{"compound": "tetragonal TlLiSe", "space_group": "No. 129", "method": "r2SCAN+rVV10", "mean electron effective mass [electron masses]": 0.26}
{"compound": "monoclinic Ga₂CuSi₂As₅", "space_group": "No. 5", "method": "r²SCAN", "mean electron effective mass [electron masses]": 0.18}